Simulation summary

We ran HSE06 hybrid DFT on tetragonal ZnLa2BaS5 [I4/mcm] (remark: with a line 87% as strong at 115 cm⁻¹) and found that its position of the strongest Raman peak above 50 cm⁻¹ (HSE06) is 313 cm^-1.